DFT (r2SCAN) predicts that Cu3TiO4 (space group C2/m) has a theoretical density of 5.30 g/cc, an E_compound − E_competing phases of 34 meV per atom and a cohesive energy of 5.06 eV per atom.

r2SCAN+rVV10 gives Rb3Al2Si2 (space group I4/mmm) a theoretical density of 2.28 g/cc, an E_compound − E_competing phases of 36 meV per atom, a cohesive energy of 2.87 eV per atom and a density of states at the Fermi energy of 0.28 per eV per atom.

r2SCAN+rVV10 predicts that Ta4Se9 (space group P3m1) has a theoretical density of 7.21 g/cc, a cohesive energy of 5.20 eV per atom and a density of states at the Fermi energy of 0.573 per eV per atom.

DFT (r2SCAN) gives Ba2Ca2Cu2Ga2O6SeS (space group Pmma) a theoretical density of 5.75 g/cc, an E_compound − E_competing phases of 78 meV per atom and a cohesive energy of 4.93 eV per atom.

DFT (r2SCAN) predicts that Li17Zr9N17 (space group R3m) has a theoretical density of 4.30 g/cc, an E_compound − E_competing phases of 45 meV per atom and a cohesive energy of 4.97 eV per atom.

DFT (r2SCAN) predicts that Li4Pt7As6 (space group Im-3m) has a theoretical density of 11.18 g/cc, a cohesive energy of 4.33 eV per atom and a density of states at the Fermi energy of 0.31 per eV per atom.

DFT (r2SCAN) predicts that NiPd2 (space group P-3m1) has a theoretical density of 10.87 g/cc, an E_compound − E_competing phases of 5 meV per atom, a cohesive energy of 4.30 eV per atom and a density of states at the Fermi energy of 0.54 per eV per atom.

DFT (r2SCAN) predicts that HfW2O8 (space group P213) has a theoretical density of 5.81 g/cc, an E_compound − E_competing phases of 40 meV per atom and a cohesive energy of 6.77 eV per atom.